DFT results

compound & space group & system & functional & result \\
\hline
AcSr2SbO6 & P21/c, no. 14 & - & r2SCAN meta-GGA & computed minimum direct band gap with spin-orbit coupling 4.44 eV \\
LaCrOS2 & Pnma & - & HSE06 hybrid DFT & computed min. direct gap 2.32 eV \\
Sr2YMoO6 & P21/c & - & r2SCAN+U & B/G ratio 2.09; longitudinal speed of sound 6.60 km/s; v_t 3.57 km/s; average elastic wave velocity v_m 3.98 km/s; Debye temperature 493 K; theoretical minimum κ_L 1.3 W/m·K \\
K3ReCl2F6 & C2/m & - & HSE06 hybrid DFT & computed min. direct gap 1.99 eV \\
BaCaSnSb2 & Cmc21 & - & r2SCAN+rVV10 & E_above_hull 62 meV/atom; cohesive energy (E_coh) 3.58 eV atom⁻¹; density ρ 5.13 g/cm^3; formation enthalpy with spin-orbit coupling -0.883 eV atom⁻¹ \\
Ba4MnTaO8 & Cmmm & - & GW (G₀W₀@r2SCAN) & computed min. direct gap 2.62 eV; computed electronic band gap E_g with SOC included 2.17 eV; quasiparticle renormalization factor Z at the VBM 0.72; QP weight at the CBM 0.71 \\
Mg7Cu2Ga2 & C2/m & - & r2SCAN meta-GGA & absorption cross section per unit volume of a small sphere in water from 400 to 700 nm 8.8 μm²/μm³; absorption cross section per unit volume of a small sphere in water from 700 to 1350 nm 2.0 μm²/μm³ \\
AgHg2AsO4 & Pbam & - & r2SCAN meta-GGA & effective mass of electrons 0.28 m0 \\
RhLa3Si2 & Pnma, no. 62 & - & r2SCAN meta-GGA & number of electrons in occupied 3p states per Si atom 3.0; occupied Si 3p band centre relative to E_F -1.86 eV \\
magnesium dichromate & P21, no. 4 & - & r2SCAN meta-GGA & energy spacing of the two uppermost valence bands 0.02 eV \\
MgLi2GeS4 & Pmn21, no. 31 & - & r2SCAN with spin–orbit coupling & spin-orbit-induced spin splitting in the valence band 2 meV; spin-splitting energy ΔE (CB) 0.00 meV \\
Mg4In3 & Immm & - & r2SCAN meta-GGA & elastic tensor component C11 70.3 GPa; elastic tensor component C12 32.7 GPa; elastic tensor component C13 34.8 GPa; elastic tensor component C22 81.7 GPa; elastic tensor component C23 30.4 GPa; elastic tensor component C33 70.6 GPa \\
PuPbTlBr6 & P-31c, no. 163 & - & r2SCAN+rVV10 & net magnetization 0.00 μB per atom \\
Sn3Zn2Ba2 & Cmcm, no. 63 & Mössbauer hyperfine parameters of 119Sn & r2SCAN meta-GGA & mean isomer shift δ with respect to CaSnO3 or SnO2 2.04 mm/s \\
FeRaLiF6 & P312, no. 149 & - & r2SCAN+U & E_form -3.27 eV atom⁻¹ \\
NaAc(CN2)2 & I422 & - & r2SCAN meta-GGA & E_form -0.81 eV atom⁻¹ \\